Substitutional lithium on the calcium site (LiCa) in Ca9CdO10 (space group C2/m, no. 12) (site 2a at 0 0 0, in the growth that favours it most) was studied in r2SCAN with HSE06 band edges (remark: further charges may be stable), where its formation energy with Fermi level at valence band top (charge +1) equals 1.92 eV, its formation energy with Fermi level at valence band top (charge 0) equals 1.51 eV and its formation energy with Fermi level at valence band top (charge -1) equals 2.54 eV. Within hybrid DFT (HSE06), a hydrogen interstitial (H_i) in ZrP2S6 (space group P42/m, no. 84) is found to have a transition level above valence band (+1/-1) of 1.86 eV and a transition level below conduction band (+1/-1) of 0.64 eV. The zinc-zinc pair (ZnIn–ZnIn) in bixbyite In2O3 (space group Ia-3, no. 206) was studied in hybrid DFT (HSE06), where its transition level above valence band (0/-2) equals 1.70 eV and its transition level below conduction band (0/-2) equals 0.90 eV. Substitutional titanium on the vanadium site (Ti_V) in V2O5 (space group Cmcm, no. 63) (in equilibrium with the phases into which the crystal would decompose) was studied in r2SCAN+rVV10 with HSE06 band edges, where its formation energy with Fermi level in mid gap equals 1.62 eV.